InRu<sub>3</sub>Y<sub>4</sub> in P4/mmm / r2SCAN / ΔH<sub>f</sub>: -0.4 eV/atom
Hf2PdSi2 in Immm / r2SCAN+D3(BJ) / density of electronic states g(E) within roughly 0.2 eV on either side of the Fermi level: 0.484 states/eV per atom